Computed values

r²SCAN gives cubic MnNi6Zn [Fm-3m, #225] a total magnetic moment per atom of 0.81 μB per atom. the study of doping limits (r2SCAN, against HSE06's band edges) gives CdSb2O6 [P-31m] an upper limit of the Fermi level under n-type doping, measured down from the CBM of -1.17 eV and an E_pin(p-type) − E_VBM of 1.66 eV.